Computed values

Q: What does r2SCAN+rVV10 give for cubic indium phosphide (110) on tetragonal barium calcium tungstate (112)?
A: The work of separation is 0.876 J/m², the shortest distance across is 2.12 Å and the interface dipole is 1.28 eV.